ωB97M-V//ωB97X-D3(BJ) predicts that gaseous GeO(OH) (name: hydroxooxogermanium) has a O 2p share of the extra electron's orbital in the relaxed anion of 70 %, a Ge 4s share of the extra electron's orbital in the relaxed anion of 14 %, a Ge 4p share of the extra electron's orbital in the relaxed anion of 9 %, a share of the extra electron's orbital in the relaxed anion that lies outside the free atoms' occupied shells of 4 % and a root-mean-square radius of the extra electron's orbital in the relaxed anion of 1.7 Å.
ωB97M-V/SMD//B3LYP-D4 predicts that the second transition state in the aqueous cleavage of the Ga-O bond of [Ga(OH)3-OSi(OH)3]⁻ (a cluster model of a silicate of Ga) by HF with H3O⁺ (3 further explicit waters, etchant at 1 mol/L, its parts already together, a path on which the metal first binds the new group; at this point: H transfer) has a Ga-O Wiberg bond order (bond to the leaving group) of 0.43, an intrinsic atomic orbital charge on the central Ga of 1.37 e and an intrinsic atomic orbital charge on the leaving O of -0.92 e.
r2SCAN+rVV10//rev-vdW-DF2 predicts that Al(dmap)I2 adsorbed on Al-terminated θ-CuAl2(001) (dmap: 1-dimethylamino-2-propoxide) (remark: the same calculation in rev-vdW-DF2 missed its lab check on binding energies; some starts fell apart, so it may be short-lived) has a harmonic free energy of adsorption at 10 Pa (200 °C) of -0.72 eV, a harmonic free energy of adsorption at 10 Pa (300 °C) of -0.43 eV and a harmonic free energy of adsorption at 10 Pa (400 °C) of -0.14 eV.
r2SCAN + T-matrix and Boltzmann transport predicts that a F interstitial (F$_\text{i}$) in beta-SiC (defects of charge -1 at 1 × 10²⁰ cm⁻³, no scattering by free electrons or holes) (remark: this method missed its lab check on dopants that give free carriers; the defect's scattering is probably a little low; may not be converged in the phonon mesh) has a lattice thermal conductivity at 200 K of 497 W/(m K), a lattice thermal conductivity at 400 K of 233 W/(m K) and a lattice thermal conductivity at 600 K of 157 W/(m K).